Computed values

LiZn2GaAl (I-4m2) was studied in HISS, where its lowest ω_opt(Γ) (< 0 if imaginary) equals 96.94 cm⁻¹.